DFT results

SrPt2Ge(10-10) surface (P6_3/mmc), 7.5-Å-thick slab by DFT-PBEsol (remark: doubtful) -> density of states N(E) averaged over approximately EF ± 0.2 eV 0.549 states/eV per atom
TaIrCo(10-10) surface (P6_3/mmc), 11.0-Å-thick slab by DFT-HSE06 -> density of states N(E) averaged over approximately EF ± 0.2 eV 0.360 states/eV per atom
Co5NiAl6(1 0 0) surface (P2/m), 6.0-Å-thick slab by r²SCAN+rVV10 -> density of states N(E) averaged over approximately EF ± 0.2 eV 0.596 states/eV per atom
PtPdTeSe3(0 1 0) surface (Pc), 6.0-Å-thick slab by DFT-PBEsol -> density of states N(E) averaged over approximately EF ± 0.2 eV 0.415 states/eV per atom
ZrCoGe(1 0 0) surface (P4/nmm), 9.5-Å-thick slab by DFT-r2SCAN -> density of states N(E) averaged over approximately EF ± 0.2 eV 0.642 states/eV per atom
CoCu2Al4 (Cm) by PBEsol+SOC -> density of states N(E) averaged over approximately EF ± 0.2 eV 0.362 states/eV per atom
BaRu2As2, film with its surfaces parallel to the (101) planes, about 8 Å thick, orientation given in the ordered crystal's axes, with bismuth in place of the outermost arsenic by DFT-PBEsol -> density of states N(E) averaged over approximately EF ± 0.2 eV 0.972 states/eV per atom
Zr4ZnIn (C2/m) by DFT-HSE06 -> density of states N(E) averaged over approximately EF ± 0.2 eV 0.632 states/eV per atom
La2Sb (P4/nmm), (101) surface, 4.1 Å film by HSE03 -> density of states N(E) averaged over approximately EF ± 0.2 eV 0.888 states/eV per atom
SrRuSi3(1 0 0) surface (I4mm), 8.4-Å-thick slab by r²SCAN+SOC -> density of states N(E) averaged over approximately EF ± 0.2 eV 0.499 states/eV per atom
InGa2Sn (P4/nmm), (101) surface, 4.1 Å film by DFT-r2SCAN (remark: doubtful) -> density of states N(E) averaged over approximately EF ± 0.2 eV 0.499 states/eV per atom
Zr3Co2Cu3 (P-62m) by DFT-HSE06 -> density of states N(E) averaged over approximately EF ± 0.2 eV 0.679 states/eV per atom
LiNbO3-type LiReO3(11-20) surface, 5.1-Å-thick slab by DFT-r2SCAN -> density of states N(E) averaged over approximately EF ± 0.2 eV 0.344 states/eV per atom
Pt6Ni5Al(1 0 0) surface (C2/m), 12.9-Å-thick slab by BEEF-vdW -> density of states N(E) averaged over approximately EF ± 0.2 eV 1.258 states/eV per atom, spin polarization near the Fermi level -51.07 %, largest atomic spin magnetic moment 0.643 μ_B
VRh2Ga(1 1 0) surface (P4/mmm), 5.9-Å-thick slab by DFT-r2SCAN -> density of states N(E) averaged over approximately EF ± 0.2 eV 0.810 states/eV per atom
ScHfSn(1 0 0) surface (P4/nmm), 8.4-Å-thick slab by rev-vdW-DF2 -> density of states N(E) averaged over approximately EF ± 0.2 eV 1.039 states/eV per atom